Computed values

We ran PBEsol on tetragonal Sc2Ni3MnGe4 (No. 115) (in the unit cell of Y2Ni3MnGe4) and found that its average nearest-neighbor distance is 2.482 angstrom and its ⟨dNN⟩ (Sc site, 16-fold coordination) is 3.109 angstrom. We ran LDA on triclinic C8H12S4 (No. 2) (external pressure of 1.5 GPa) and found that its calculated direct gap Eg,dir is 1.309 eV. We ran PBEsol on monoclinic In5GaAs2Sb4 (No. 8) (+1% biaxial strain parallel to (010)) and found that its strain energy Es is 1.753 meV/atom and its average in-plane stress (σxx + σyy)/2 (tensile > 0) is 0.914 GPa. When rhombohedral Pb3SnMgTe5 (No. 160) ([11-20] axis strained uniaxially by -2%) is calculated with r2SCAN, the electron effective mass is 0.17 m_0. When trigonal PdPtMnTe6 (No. 149) is calculated with HSEsol, the calculated bandgap energy is 0.00 eV. We ran r2SCAN on PbSi5 (Fmm2) and found that its length of lattice vector a is 3.978 angstrom, its b-axis length is 9.623 angstrom, its c-axis lattice parameter is 30.25 angstrom, its density is 3.989 g/cm^3, its average nearest-neighbor distance is 2.407 angstrom and its shortest center-to-vertex distance in the Si coordination polyhedron is 2.355 angstrom. When CoPtCu2Al4 (P4mm) is calculated with PBEsol+SOC, the calculated bandgap energy is 0.00 eV. We ran r2SCAN on orthorhombic Co4PdNi (No. 38) and found that its density of states within about 0.2 eV of the Fermi energy is 0.873 states/eV per atom, its spin polarization P close to the Fermi level is -69.16 % and its max. atomic spin moment ms is 1.949 Bohr magnetons. We ran r2SCAN on orthorhombic Hf4IrZn3 (No. 47) (remark: without LO-TO splitting) and found that its highest Γ-point phonon frequency is 210 cm-1. When tetragonal CSe2 (carbon diselenide) (No. 136) is calculated with r2SCAN+D4 (remark: doubtful), the directionally averaged hole effective mass (harmonic mean) is 1.383 m_0. We ran LC-ωPBE on monoclinic FeAsO4 (ferric arsenate) (No. 5) (in the unit cell of FePO4) and found that its calculated bandgap energy is 9.91 eV. We ran r2SCAN on Mg5SSeTe3 (R3m) (-2.4% uniaxial strain along [1-100]) and found that its calculated direct gap Eg,dir is 2.142 eV.